Computed values

AlGa2AsO7 in Cm by SevenNet-0 (machine-learned potential) -> volume 11.7 Å³/atom
AgPbP in R3m by PBEsol -> volume 28.8 Å³/atom
monoclinic LaScIn2N4 in C2/m, No. 12, on the lattice of YScIn2N4 by r2SCAN -> mean distance to the nearest neighbour 2.265 Å, mean distance from the La site to its 6 nearest neighbours 2.436 Å
monoclinic MgV2O6 in C2/m, No. 12 by r2SCAN (remark: doubtful: the cells may differ in a second way, such as a distortion that only some of them made, so their differences needn't come from the stated change) -> computed band gap 2.88 eV
tetragonal Pt4Ni6LiAu in I4/mmm, No. 139 by r2SCAN -> density of states within about 0.4 eV of the Fermi level 0.949 states/eV per atom, spin polarisation near the Fermi level -60.01 %, largest spin moment on one atom 0.924 μB
monoclinic Cu2CdTiSTe3 in Cm, No. 8 by r2SCAN -> density 5.515 g/cm³, mean distance to the nearest neighbour 2.443 Å, lattice constant a 8.488 Å, lattice constant b 8.445 Å, lattice constant c 7.217 Å, β of the conventional cell 125.2 °
orthorhombic MnCo in Pmma, No. 51, at 4 GPa by r2SCAN (remark: without LO-TO splitting) -> highest zone-center phonon 332 cm-1
monoclinic TlAlCl2F4 in C2/m, No. 12 by CAM-B3LYP -> computed smallest direct gap 6.059 eV
L10 ZnPt in P4/mmm by LDA -> lowest optical phonon at the zone centre (negative if imaginary) 172.8 cm⁻¹
trigonal SiSe2 in P-3m1, No. 164 by HSE06+D3 -> lattice constant a 3.458 Å, lattice constant c 6.258 Å, density 4.768 g/cm³, mean distance to the nearest neighbour 2.444 Å, mean distance from Se to its 3 nearest neighbours 2.444 Å [observed: SiSe2 (phase not stated): density = 3.665 g/cm³]
hexagonal TiSe in P63/mmc, No. 194, +1% uniaxial strain along [0001], other dimensions held by LDA (remark: without LO-TO splitting) -> highest zone-center phonon 267 cm-1
tetragonal Pb7SnTe8 in P4/mmm, No. 123 by PBEsol -> shear modulus (Hill average) 27.51 GPa, Young's modulus (Hill average) 68.64 GPa, elastic constant C11 126.8 GPa, elastic constant C12 5.59 GPa, elastic constant C13 3.92 GPa